{"compound": "Fe₃(AsO₄)₂(O₂)₄", "space_group": "#1", "method": "r²SCAN+U", "mean Bader basin volume (Fe) [Å³]": 8.6, "mean Bader basin volume (As) [Å³]": 7.6, "mean Bader basin volume (O) [Å³]": 14.8}